Cl⁻ formation from gaseous NbOCl$_{3}$ by electron-induced ion-pair dissociation, leaving NbOCl$_{2}$⁺ by r2SCAN-D4//ωB97X-D3(BJ) (remark: not checked against measurements) → thermodynamic energy threshold E$_{thr}$ at 0 K 9.57 eV